| Crystal | Space group | Method | μ_0M [T] |
|---|---|---|---|
| Rb2UI4F2 | C2/m, no. 12 | r2SCAN+U | 0.066 |